Simulation summary

| Compound | Symmetry | Functional | Result |
|---|---|---|---|
| CaMnGe2O7 | C2 | r2SCAN+U | minimum Ge–O interatomic distance 1.74 Å; minimum Mn–O interatomic distance 1.87 Å; minimum Ca–O interatomic distance 2.24 Å |
| CoFe6 | I4/mmm, no. 139 | r²SCAN | minimum Fe–Co interatomic distance 2.45 Å; first-neighbor distance r(Fe–Fe) 2.47 Å |
| Ru2ZrP2 | I4/mmm, no. 139 | r²SCAN | first-neighbor distance r(P–P) 2.23 Å; minimum Ru–P interatomic distance 2.32 Å; minimum Zr–P interatomic distance 3.01 Å |
| Ce3Rb4S8 | R-3m, no. 166 | r2SCAN+rVV10 | minimum Ce–S interatomic distance 2.73 Å; minimum Rb–S interatomic distance 3.11 Å |
| V5NbC3 | C2/m, no. 12 | r²SCAN | minimum V–C interatomic distance 1.98 Å; minimum Nb–C interatomic distance 2.07 Å |
| GaAuNi3La | P2/m, no. 10 | r²SCAN | first-neighbor distance r(Ni–Ni) 2.45 Å; minimum Ni–Ga interatomic distance 2.46 Å; minimum Ni–Au interatomic distance 2.66 Å; minimum La–Ni interatomic distance 2.90 Å |
| Pt2MgCa | Pmmm, no. 47 | r²SCAN | minimum Mg–Pt interatomic distance 2.74 Å; minimum Ca–Pt interatomic distance 3.01 Å |
| GaIn4IrLa | P4/mmm, no. 123 | r²SCAN | minimum Ir–In interatomic distance 2.76 Å; minimum In–Ga interatomic distance 3.28 Å; minimum La–In interatomic distance 3.28 Å |
| Co2O5P | C2/c, no. 15 | r2SCAN+U | minimum P–O interatomic distance 1.54 Å; minimum Co–O interatomic distance 1.89 Å |
| C8H18F6O6P2S2 | R-3m, no. 166 | r2SCAN+rVV10 | minimum C–H interatomic distance 1.09 Å; minimum C–F interatomic distance 1.34 Å; minimum O–S interatomic distance 1.45 Å; minimum C–P interatomic distance 1.78 Å |
| Pt6CrZr | P4/mmm, no. 123 | r²SCAN | minimum Cr–Pt interatomic distance 2.78 Å; first-neighbor distance r(Pt–Pt) 2.78 Å; minimum Zr–Pt interatomic distance 2.80 Å |
| Pd2ZnSe3 | P-3m1, no. 164 | r²SCAN | minimum Pd–Se interatomic distance 2.45 Å; minimum Zn–Se interatomic distance 2.74 Å |
| Pt3IrSb8 | R-3, no. 148 | r²SCAN | minimum Ir–Sb interatomic distance 2.65 Å; minimum Pt–Sb interatomic distance 2.69 Å |
| Ce2NaKS4 | Imma, no. 74 | r2SCAN+rVV10 | minimum Ce–S interatomic distance 2.85 Å; minimum Na–S interatomic distance 3.06 Å; minimum K–S interatomic distance 3.10 Å |
| Pd2LaCaAs2 | P-3m1, no. 164 | r²SCAN | minimum Pd–As interatomic distance 2.49 Å; minimum Ca–Pd interatomic distance 3.17 Å; minimum La–As interatomic distance 3.21 Å |
| ZnNi3 | Pmmn, no. 59 | r²SCAN | first-neighbor distance r(Ni–Ni) 2.46 Å; minimum Ni–Zn interatomic distance 2.48 Å |
| SrCu2F8 | I-4 | r²SCAN | minimum Cu–F interatomic distance 1.73 Å; minimum Sr–F interatomic distance 2.44 Å |
| In4IrRh3 | P4/mmm, no. 123 | r²SCAN | minimum Rh–In interatomic distance 2.77 Å; minimum Ir–In interatomic distance 2.80 Å |
| PtFe2Zr5 | I4/mcm, no. 140 | r²SCAN | first-neighbor distance r(Fe–Fe) 2.37 Å; minimum Zr–Fe interatomic distance 2.71 Å; minimum Zr–Pt interatomic distance 2.92 Å |
| C10H5ClF2N2OS | P-1, no. 2 | r2SCAN+rVV10 | minimum H–N interatomic distance 1.04 Å; minimum C–H interatomic distance 1.08 Å; minimum C–O interatomic distance 1.23 Å; minimum C–N interatomic distance 1.31 Å; minimum C–F interatomic distance 1.34 Å; first-neighbor distance r(C–C) 1.36 Å |
| Sc2RaF8 | C2, no. 5 | r²SCAN | minimum Sc–F interatomic distance 1.96 Å; minimum Ra–F interatomic distance 2.75 Å |
| CaY2Zn | P4mm | r²SCAN | minimum Y–Zn interatomic distance 3.05 Å; minimum Ca–Zn interatomic distance 3.21 Å; first-neighbor distance r(Y–Y) 3.58 Å |
| SrCoSn2 | Cmcm | r²SCAN | minimum Co–Sn interatomic distance 2.57 Å; minimum Sr–Sn interatomic distance 3.47 Å |
| alpha-ThSi2-type LaGe2 | - | r²SCAN | first-neighbor distance r(Ge–Ge) 2.54 Å; minimum La–Ge interatomic distance 3.31 Å |